Simulation summary

formula & space group & system & theory & remark & density of states within about 0.4 eV of the Fermi level [states/eV per atom] \\
\hline
AuAlNb$_{6}$ & Pm$\bar{3}$ & - & rev-vdW-DF2 & doubtful & 1.296 \\
NbSiC2 & R3m & - & DFT (LDA) & - & 0.410 \\
W6MoN7 & P-6m2 & Cl substituting for N (site 2 of 4), 14.3% Cl & DFT-PBEsol & - & 0.481 \\
SnAuAg$_{2}$ & P3m1 & cadmium-for-silver substitution (Cd$_{\mathrm{Ag}}$) (next to 9 Ag and 3 Sn), Cd doping level: 12.5% & DFT-PBE & doubtful & 0.352 \\
Mo$_{2}$TiWTe$_{8}$ & P3m1 & - & rev-vdW-DF2 & - & 0.304 \\
TiWSi4 & F222 & - & optB88-vdW & - & 0.344 \\
SnSi$_{2}$Ge$_{3}$ & P3m1 & antimony-for-tin substitution (Sb$_{\mathrm{Sn}}$), 1 of 4 replaced & DFT-PBEsol & doubtful & 0.156 \\
Al$_{3}$Mg$_{2}$La & P6/mmm & - & DFT-PBE & - & 0.448 \\
Ti2C & Fd-3m & - & DFT-PBEsol & - & 0.521 \\
A15 AlMo$_{3}$ & - & neutral aluminum vacancy (V$_{\mathrm{Al}}$), 32 atoms per supercell & r²SCAN+rVV10 & - & 0.427 \\
TaVC & P3m1 & B substituting for C, 1 in 9 & DFT-r2SCAN & - & 0.451 \\
Ge$_{5}$C & P3m1 & neutral hydrogen interstitial defect (H$_{\mathrm{i}}$), 24 atoms per supercell & DFT-PBEsol & - & 0.158 \\